{"formula": "Co₉MnV₂", "sg": "P4/mmm", "case": "neutral Co-on-Mn antisite (Co_Mn), 48-site supercell", "xc": "r2SCAN", "remark": "doubtful", "N(E) within ~0.4 eV of EF [states/eV per atom]": 0.813, "spin polarization ratio near the Fermi energy [%]": -66.65, "total magnetization of the cell [μB]": 51.24, "maximum site-projected spin moment [μB]": 3.653}